First-principles data

1. orthorhombic Ga$_{4}$InAs$_{2}$Sb$_{3}$ in Imm2, biaxially strained by -1% in the (001) plane: MACE-MPA-0+D3(BJ) (machine-learned potential) strain energy 1.046 meV atom⁻¹, average in-plane stress (tensile positive) -0.616 GPa
2. orthorhombic CdLi$_{2}$GeSe$_{2}$Te$_{2}$ in Fmm2, biaxially strained by +2% in the (010) plane: r2SCAN strain energy 4.121 meV atom⁻¹, average in-plane stress (tensile positive) 1.168 GPa
3. orthorhombic Ru$_{3}$CoY$_{2}$P$_{4}$ in C222, biaxially strained by -1% in the (001) plane: PET-OMat-S (machine-learned potential) strain energy 2.870 meV atom⁻¹, average in-plane stress (tensile positive) -3.175 GPa
4. tetragonal Bi$_{2}$OS$_{2}$ in P4/nmm, [001], [100] shear strain component = +2.25%: PET-OMat-S+D3(BJ) (machine-learned potential) strain energy 0.520 meV atom⁻¹, shear stress 0.336 GPa
5. cubic Ca$_{2}$Ge, biaxially strained by +1.5% in the (001) plane: PBEsol strain energy 3.796 meV atom⁻¹, average in-plane stress (tensile positive) 1.336 GPa
6. hexagonal MoW$_{3}$Se$_{8}$ in P$\bar{6}$m2, biaxially strained by -2.4% in the (0001) plane: GFN1-xTB (tight binding) (remark: doubtful: it relaxed to a cell whose proportions differ from the given one's by over 8%) strain energy 13.54 meV atom⁻¹, average in-plane stress (tensile positive) -4.969 GPa
7. tetragonal HfCs$_{2}$Br$_{5}$I in I4mm, uniaxially strained by +2% along [110]: r2SCAN strain energy 0.568 meV atom⁻¹, tension-positive uniaxial stress 0.239 GPa
8. CuCdGaS3 in Cm, -1.5% biaxial strain in the (001) plane: PBEsol strain energy 2.788 meV atom⁻¹, average in-plane stress (tensile positive) -1.484 GPa